DFT results

Calculations on the (110) face of In3Se2S2 (space group C2/m) (14.8 Å thick film) with BEEF-vdW yield an electron affinity χ of 5.23 eV. Calculations on Fe substituting for Ga in Cr2GaC MAX phase (space group P63/mmc) (1 in 8) with DFT (PBEsol) yield a density of states N(E) averaged over approximately EF ± 0.4 eV of 0.857 states/eV per atom, a spin polarization around the Fermi energy of -1.90 %, a net spin magnetization integrated over the cell of 3.493 Bohr magnetons and a maximum atom-resolved spin moment of 2.651 Bohr magnetons. Calculations on the (10-10) face of YPo (space group Fm-3m) (3.8 Å thick film) with DFT (PBEsol) yield an E_vac − EF of 3.80 eV. With DFT (r2SCAN), we obtain for Pt2Ni12Ge7 (space group P-6) a density of states N(E) averaged over approximately EF ± 0.4 eV of 0.440 states/eV per atom.